{"compound": "CaF2 in its bulk form", "space_group": "Fm-3m", "system": "etch reaction CaF2(s) + TMEDA(g) → CaF2(TMEDA)(g) (TMEDA = tetramethylethylenediamine)", "method": "RPBE//r²SCAN+rVV10", "remark": "only r2SCAN+rVV10 has a lab check's verdict", "ΔE_rxn per atom removed (overall reaction) [eV]": 1.94}
{"compound": "bare bixbyite In2O3(111)", "system": "Cl atom (bonded to Hf; one of 3 alike) of intact adsorbed HfCl4, coverage 0.56 per nm²", "method": "r²SCAN+rVV10", "remark": "partly dissociated, with a bond stretched by over 18%; at best metastable, as a reacted form is lower", "d(Cl–Hf) [Å]": 2.34, "height above the topmost non-hydrogen atom of the adsorbate-free surface [Å]": 2.8}
{"compound": "β-Si3N4(0001) with 6.0 NH2 and 6.0 NH per nm², then modified (NH2 replaced by F: 0.7 per nm²)", "system": "recoil ejection of SiF from the surface, SiF with 3 Si-N bonds to the surface given a translational kick straight out along the normal, its Si starting 2.32 Å under the highest atom, in a 1.50 nm² cell at 0 K", "method": "r²SCAN molecular dynamics", "remark": "not checked against measurements; a weaker kick already tears the group apart; the threshold for a recoil of one of its atoms alone could be quite different", "threshold recoil energy Eth [eV]": 21.2, "ratio of the threshold recoil energy Tth to the fixed-atom removal energy E_rem": 1.61}
{"compound": "Ni2Al3", "space_group": "P-3m1", "system": "vacancy-mediated migration of Cu, on the Al sublattice, in a pair with one Al vacancy", "method": "RPBE on r²SCAN geometries", "remark": "not checked against measurements; activation energies built on it missed their lab check", "migration energy in the (001) plane [eV]": 1.02, "upper bound on the barrier to 3D long-range migration, Em [eV]": 1.22, "E_saddle,max (solute hops) − E_min (solute–vacancy pair) [eV]": 1.02}